DFT results

formula & space group & theory & intensity reflection coefficient at 450 nm [%] & intensity reflection coefficient at 550 nm [%] & intensity reflection coefficient at 633 nm [%] & intensity reflection coefficient at 650 nm [%] \\
\hline
Ni1 Se3 Sn1 Zr1 & Cmcm & r2SCAN+rVV10 & 40 & 44 & 49 & 50 \\
Al1 Pt2 Y2 & C2/c & r²SCAN & 44 & 53 & 59 & 60 \\
MnAgAuAl & F-43m & r²SCAN & 45 & 34 & 65 & 69 \\
Au3 N2 Sc7 & Cmmm & r²SCAN & 39 & 45 & 41 & 41 \\
Cu3 Pt1 Sb4 Sr2 & P4̄m2 & r²SCAN & 48 & 36 & 39 & 39 \\
Ti10CuSb5 & I422 & r²SCAN & 41 & 41 & 48 & 49 \\
Fe1 Ni3 Se4 & P4̄3m & r²SCAN & 34 & 35 & 53 & 53 \\
As1 Au1 Te2 & P4/mmm & r2SCAN+rVV10 & 76 & 80 & 77 & 77 \\